Calculated properties

Na₃O₄Ru (C2/m), temp. 600 K by DFT-r2SCAN → lattice thermal conductivity κ_L 1.3 W/m-K, lattice thermal conductivity κ_pure of isotopically pure material 1.3 W/m-K, lattice thermal conductivity of a polycrystal with 100 nm grains 1.2 W/m-K, lattice heat diffusivity 0.39 mm²/s, C_V per unit volume 3.34 MJ/(m³ K), heat-capacity-weighted anharmonic phonon linewidth as a percentage of frequency 8.0
BaSnF6 (R-3), at 300 K by DFT-r2SCAN → lattice thermal conductivity (κ_l) along [100] 1.8 W/m-K, κ_lat (b axis) 1.8 W/m-K, c-axis phonon thermal conductivity k_ph 2.4 W/m-K
NdNbO4 (C2/c), at 300 K by DFT-r2SCAN → lattice thermal conductivity (κ_l) along [100] 3.9 W/m-K, κ_lat (b axis) 3.0 W/m-K, c-axis phonon thermal conductivity k_ph 4.2 W/m-K
O₃PdSe (Pnma), temp. 600 K by DFT-r2SCAN → lattice thermal conductivity (κ_l) along [100] 2.5 W/m-K, κ_lat (b axis) 5.4 W/m-K, c-axis phonon thermal conductivity k_ph 1.5 W/m-K
Mn₃O₆Te (R3̄), temp. 600 K by r2SCAN+U → lattice thermal conductivity (κ_l) along [100] 2.1 W/m-K, κ_lat (b axis) 2.1 W/m-K, c-axis phonon thermal conductivity k_ph 2.0 W/m-K
MgO₆Rh₂Sn (R3), temp. 600 K by DFT-r2SCAN → lattice thermal conductivity (κ_l) along [100] 10 W/m-K, κ_lat (b axis) 10 W/m-K, c-axis phonon thermal conductivity k_ph 12 W/m-K
Au₂O₁₆S₄Y (C2/m), temp. 600 K by DFT-r2SCAN → lattice thermal conductivity (κ_l) along [100] 1.1 W/m-K, κ_lat (b axis) 1.8 W/m-K, c-axis phonon thermal conductivity k_ph 0.96 W/m-K
CGaNb₂ MAX phase (P6₃/mmc), temp. 600 K by DFT-r2SCAN (remark: metallic, and in good metals electrons carry most of the heat; by r2SCAN, their part is 31 W/(m K) at 300 K; the lattice part leaves out scattering by electrons, so may be too high) → lattice thermal conductivity (κ_l) along [100] 8.6 W/m-K, κ_lat (b axis) 8.6 W/m-K, c-axis phonon thermal conductivity k_ph 6.1 W/m-K
GaNOZn (Pmc2₁), temp. 300 K by DFT-r2SCAN → lattice thermal conductivity κ_L 38 W/m-K, lattice thermal conductivity κ_pure of isotopically pure material 40 W/m-K, lattice thermal conductivity of a polycrystal with 100 nm grains 15 W/m-K, lattice heat diffusivity 14 mm²/s, C_V per unit volume 2.69 MJ/(m³ K), heat-capacity-weighted anharmonic phonon linewidth as a percentage of frequency 0.94
MgPS₂Se (C2/m), temp. 300 K by r2SCAN+rVV10 → lattice thermal conductivity κ_L 6.0 W/m-K, lattice thermal conductivity κ_pure of isotopically pure material 6.1 W/m-K, lattice thermal conductivity of a polycrystal with 100 nm grains 3.5 W/m-K, lattice heat diffusivity 3.7 mm²/s, C_V per unit volume 1.61 MJ/(m³ K), heat-capacity-weighted anharmonic phonon linewidth as a percentage of frequency 1.4
PtGeS3 (C2/m), at 600 K by r2SCAN+rVV10 → lattice thermal conductivity (κ_l) along [100] 0.78 W/m-K, κ_lat (b axis) 24 W/m-K, c-axis phonon thermal conductivity k_ph 0.95 W/m-K
IrSiTe (P21/c), at 300 K by DFT-r2SCAN → lattice thermal conductivity κ_L 27 W/m-K, lattice thermal conductivity κ_pure of isotopically pure material 28 W/m-K, lattice thermal conductivity of a polycrystal with 100 nm grains 11 W/m-K, lattice heat diffusivity 14 mm²/s, C_V per unit volume 1.92 MJ/(m³ K), heat-capacity-weighted anharmonic phonon linewidth as a percentage of frequency 0.41
BiIn₂S₄ (P4/nnc), temp. 300 K by r2SCAN+rVV10 → lattice thermal conductivity (κ_l) along [100] 1.8 W/m-K, κ_lat (b axis) 1.8 W/m-K, c-axis phonon thermal conductivity k_ph 2.9 W/m-K
MgSe₄Y₂ spinel, temp. 300 K by r2SCAN+rVV10 → lattice thermal conductivity κ_L 6.0 W/m-K, lattice thermal conductivity κ_pure of isotopically pure material 6.1 W/m-K, lattice thermal conductivity of a polycrystal with 100 nm grains 3.0 W/m-K, lattice heat diffusivity 4.2 mm²/s, C_V per unit volume 1.42 MJ/(m³ K), heat-capacity-weighted anharmonic phonon linewidth as a percentage of frequency 1.1
Ba₃InLaS₆ (R3̄c), temp. 300 K by r2SCAN+rVV10 → lattice thermal conductivity (κ_l) along [100] 1.6 W/m-K, κ_lat (b axis) 1.6 W/m-K, c-axis phonon thermal conductivity k_ph 2.4 W/m-K
thiospinel Cr₂MnS₄, temp. 300 K by DFT-r2SCAN → lattice thermal conductivity κ_L 18 W/m-K, lattice thermal conductivity κ_pure of isotopically pure material 18 W/m-K, lattice thermal conductivity of a polycrystal with 100 nm grains 8.1 W/m-K, lattice heat diffusivity 9.2 mm²/s, C_V per unit volume 1.98 MJ/(m³ K), heat-capacity-weighted anharmonic phonon linewidth as a percentage of frequency 0.57